AlB2-type ScZn2 by rSCAN (remark: doubtful: it includes the strain energy of another functional's geometry) → E_form -0.42 eV/atom
RbK2LuBr6 [R3] by r2SCAN → E_form -2.15 eV/atom
HfPd2Si [P6_3/mmc] by LAK → E_form -0.57 eV/atom
LaScCu2O2Te2 [P4mm] by PBEsol → E_form -1.77 eV/atom
KIn3Br4 [Cmmm] by MACE-MPA-0 (machine-learned potential) → E_form -1.07 eV/atom
CuCdGaS3 [Cm] by SCAN (remark: doubtful: it includes the strain energy of another functional's geometry) → E_form -0.69 eV/atom
Sr2Al3Sn [R-3m] by MACE-MPA-0 (machine-learned potential) → E_form -0.33 eV/atom
Na2LaScSeS3 [Pm] by MACE-MPA-0 (machine-learned potential) → E_form -1.75 eV/atom